With rVV10, we obtain for a sheet of BaV2F12 (P1) (1 layer) an ionization potential of 10.01 eV.
Calculations on the (11-20) surface of Ga3Al2P3Sb2 (R3m) (4.0 Å film) with LDA yield an ionization potential of 5.57 eV.
With optPBE-vdW, we obtain for the (11-20) face of ordered Cd0.8Zn0.2Se (R3m, No. 160) (t_film = 6.3 Å) an ionization potential of 5.81 eV.
Calculations on an ultrathin sheet of Ga6Te5Se (Cm, No. 8) (1-layer slab) with LDA (remark: doubtful) yield an ionization potential of 5.26 eV.
With HSE06, we obtain for the (010) face of ZnCd2SeTe2 (Cm, No. 8) (t_film = 6.6 Å) an ionization potential of 5.91 eV.
Calculations on the (11-20) face of InScS2 (P63/mmc, No. 194) (t_film = 3.7 Å) with r2SCAN yield an ionization potential of 5.75 eV.
With HISS, we obtain for the (001) surface of YScN2 (I41/amd) (9.3 Å film) an ionization potential of 4.00 eV.
Calculations on a sheet of TaVMo2O11 (R3m) (1 layer) with HSE03 (remark: doubtful) yield an ionization potential of 9.72 eV.